{"compound": "PtO2", "space_group": "#60", "expt.": "PtO2 (P-3m1): density = 10.2 g/cm³", "method": "r2SCAN+rVV10", "density [g/cm³]": 11.83, "energy above competing phases [meV/atom]": 28, "cohesive energy [eV/atom]": 4.58}
{"compound": "Mn2YGeSi", "space_group": "#107", "method": "r2SCAN meta-GGA", "density [g/cm³]": 5.72, "energy above competing phases [meV/atom]": 3, "cohesive energy [eV/atom]": 4.43, "states at Fermi level [per eV per atom]": 0.69}
{"compound": "HfMnN2", "space_group": "#141", "method": "r2SCAN meta-GGA", "density [g/cm³]": 9.64, "energy above competing phases [meV/atom]": 7, "cohesive energy [eV/atom]": 6.12, "states at Fermi level [per eV per atom]": 0.17}
{"compound": "MnSI", "space_group": "Pmmn", "method": "r2SCAN+rVV10", "density [g/cm³]": 4.51, "energy above competing phases [meV/atom]": 60, "cohesive energy [eV/atom]": 3.41, "states at Fermi level [per eV per atom]": 0.61}